Calculated properties

Q: What does DFT (r2SCAN) give for Co₃GaAl₂In (#12) (remark: doubtful)?
A: The energy of mixing from Co3GaAl3 and Co3GaIn3 in the R-3m structure is 49.86 meV/atom.